Calculated properties

Crystal & Space group & System & Theory & Remark & Result \\
\hline
Ag1 Cu3 Ga4 O8 & R3̄m & - & PBE0+SOC & - & computed energy gap 2.99 eV \\
NbSn & Cmcm & - & r2SCAN+SOC & doubtful: it includes the strain energy of another functional's geometry & ΔEf -0.10 eV atom⁻¹ \\
A15 Mo₃Ir & - & Re_Ir, 1 in 8 & DFT-r2SCAN & - & ΔE_sub 0.25 eV \\
Ga1 Mg1 Ru1 & I4mm & - & PET-MAD-S 1.6 (machine-learned potential) & - & ΔEf -0.29 eV atom⁻¹ \\
BaCdOS & - & (11-20) film, about 8 Å thick (on the ordered crystal's own axes) & DFT-PBEsol & - & computed direct band gap 2.103 eV \\
Co1 Fe1 Ni1 Pd1 & P2/m & - & PBEsol+DMFT & - & highest long-lived on-site d-electron moment in the paramagnetic (PM) phase 2.603 Bohr magnetons; largest instantaneous d-shell moment m_inst 2.810 Bohr magnetons \\
Mo1 S1 Se1 & - & Sb_Se in a sheet, 1 in 12 & DFT-HSE06 & doubtful & electron affinity χ 5.17 eV \\
S2 Se2 Ta1 W1 & Pm & Cl_Se (site 1 of 4), 1 in 8 & r2SCAN+D3(BJ) & - & ΔE_sub 0.38 eV \\
LaGa & Cmcm & - & DFT-r2SCAN & - & density 6.822 g cm⁻³; mean nearest-neighbour distance 2.956 Å; a-axis length 9.248 Å; length of lattice vector b 7.653 Å; lattice parameter c 5.741 Å; average nearest-neighbor distance around Ga (CN = 2) 2.750 Å \\
As7 Ga3 In4 & P1 & V_Ga× (site 3 of 3), 28-atom cell, from the pure elements & MACE-MPA-0 (machine-learned potential) & - & E_f 1.99 eV \\
Na6 O1 Te2 & P3̄m1 & V_Na×, 27-atom cell, from the pure elements & DFT-r2SCAN & - & E_f 2.53 eV \\
Co5 Mn3 & Pmm2 & - & DFT (LDA) & doubtful: it includes the strain energy of another functional's geometry & ΔEf -0.04 eV atom⁻¹ \\
Ca2 N2 Zn1 & I4/mmm & (100)-oriented surface, 5.3 Å film & DFT-PBEsol & - & surface energy γ 1.47 J/m^2 \\
Bi1 Cu3 Sn2 & P6₃/mmc & - & DFT-PBEsol & - & lowest Γ-point phonon frequency excluding acoustic modes (imaginary reported as negative) 40.62 cm^-1 \\
Ga3 Rh1 Sc2 & P6₃/mmc & Cd_Ga, 1 in 18 & DFT-PBEsol & - & ΔE_sub 1.03 eV \\
In2 Y1 Zn1 & P4/mmm & Zn_In×, 32-atom cell & DFT-PBEsol & - & electronic DOS in a window of about ±0.4 eV centered on the Fermi energy 0.397 states/eV per atom \\
ordered CdS₀.₄Se₀.₆ & Imm2 & - & DFT-HSE06 & - & mean atomic volume 27.6 Å³/atom \\
Al1 Fe1 Si1 & I4mm & Ni_Al, 1 in 9 & DFT-PBEsol & - & a-axis length 2.992 Å; lattice parameter c 7.852 Å; ⟨d⟩ from the doped site to its 10 NNs 2.514 Å; change in cell volume per atom -2.240 % \\
Al5 Mo1 & P6₃22 & In_Al (site 2 of 3), 1 in 30 & TM & - & electronic DOS in a window of about ±0.4 eV centered on the Fermi energy 0.198 states/eV per atom \\
ordered Mg₀.₄Cd₀.₄Zn₀.₂Te & I4̄m2 & V_Te× (next to 4 Cd), 50-atom cell & DFT-r2SCAN & - & computed largest energy gap near the Fermi level 1.822 eV; computed energy gap between occupied and unoccupied states 1.822 eV \\
Mo3 Nb1 V1 & Cmcm & (001)-oriented surface, 8.8 Å film & r2SCAN+D3(BJ)-ATM & - & work function Φ 4.50 eV \\
Mn1 Pd6 Ta1 & P4/mmm & Hf_Ta, 1 in 4 & BEEF-vdW & - & electronic DOS in a window of about ±0.4 eV centered on the Fermi energy 0.483 states/eV per atom; DOS spin polarization near EF 17.49 %; net spin magnetisation per cell 17.8 Bohr magnetons; maximum site-projected spin moment 4.010 Bohr magnetons \\
Au2InSbO4 & P2/m & - & DFT-r2SCAN & - & mean atomic volume 15.9 Å³/atom \\
Gd1 Mg2 Ni9 & R3̄m & V_Ni× (site 3 of 3), 36-atom cell & DFT-PBEsol & - & electronic DOS in a window of about ±0.4 eV centered on the Fermi energy 1.107 states/eV per atom; DOS spin polarization near EF -12.97 %; maximum site-projected spin moment 6.920 Bohr magnetons \\